Computed values

[r2SCAN+U] hexagonal KSr₅Mn₆O₁₈ in P6₃/mcm: density = 5.14 g/cm3, energy above the lowest-energy combination of other phases = 29 meV/atom, density of states at the Fermi level = 0.34 per eV per atom
[DFT (r2SCAN)] betaII-Li₃VO₄: density = 2.69 g/cm3, energy above the lowest-energy combination of other phases = -154 meV/atom, cohesive energy = 5.15 eV per atom
[r2SCAN+rVV10] trigonal ordered AlAs₀.₂₅P₀.₇₅ in P3m1: density = 2.73 g/cm3, energy above the lowest-energy combination of other phases = 11 meV/atom, cohesive energy = 4.28 eV per atom
[DFT-PBEsol] Sc4Ge7Cl in Cmcm: density = 5.58 g/cm3, energy above the lowest-energy combination of other phases = 38 meV/atom, density of states at the Fermi level = 0.34 per eV per atom
[DFT (r2SCAN)] tetragonal AgScS₂ in I-42d: density = 3.72 g/cm3, energy above the lowest-energy combination of other phases = 135 meV/atom, cohesive energy = 4.48 eV per atom
[DFT (r2SCAN)] KAg2SbS4 in I-42m: density = 4.13 g/cm3, energy above the lowest-energy combination of other phases = -1 meV/atom, cohesive energy = 3.11 eV per atom
[DFT (r2SCAN)] Hf2TaMoC4 in P63/mmc: density = 12.34 g/cm3, energy above the lowest-energy combination of other phases = 14 meV/atom, cohesive energy = 7.88 eV per atom, density of states at the Fermi level = 0.23 per eV per atom
[DFT (r2SCAN)] hexagonal InTe in P-62c: density = 5.12 g/cm3, energy above the lowest-energy combination of other phases = 6 meV/atom, cohesive energy = 2.80 eV per atom; vs measured: InTe (tetragonal, I4/mcm): density = 6.29 g/cm³
[DFT (r2SCAN)] orthorhombic Sn₄Os₃O₁₄ in Pmn2₁: density = 8.76 g/cm3, energy above the lowest-energy combination of other phases = 14 meV/atom, cohesive energy = 5.18 eV per atom, density of states at the Fermi level = 0.12 per eV per atom
[DFT (r2SCAN)] monoclinic Y₂MgZrO₆ in P2₁/c: density = 5.30 g/cm3, energy above the lowest-energy combination of other phases = 51 meV/atom, cohesive energy = 6.89 eV per atom
[DFT (r2SCAN)] Sc2N in R-3m: density = 3.60 g/cm3, cohesive energy = 5.70 eV per atom, density of states at the Fermi level = 0.744 per eV per atom
[r2SCAN+rVV10] CsRbSn2I6 in Pmn21: density = 4.56 g/cm3, energy above the lowest-energy combination of other phases = 17 meV/atom, cohesive energy = 2.76 eV per atom
[DFT (r2SCAN)] GeSi7 in Pmma: density = 2.73 g/cm3, energy above the lowest-energy combination of other phases = 4 meV/atom, cohesive energy = 4.57 eV per atom
[DFT (r2SCAN)] tetragonal GeMo₂O₆ in P4₂/mnm: density = 6.35 g/cm3, energy above the lowest-energy combination of other phases = 32 meV/atom, cohesive energy = 5.56 eV per atom
[DFT (r2SCAN)] Zr2SnO2 in I4/mmm: density = 6.93 g/cm3, energy above the lowest-energy combination of other phases = 136 meV/atom, cohesive energy = 6.41 eV per atom, density of states at the Fermi level = 0.43 per eV per atom
[r2SCAN+U] orthorhombic Tl₂Cr₃O₁₂ in Pbcn: density = 5.06 g/cm3, energy above the lowest-energy combination of other phases = 12 meV/atom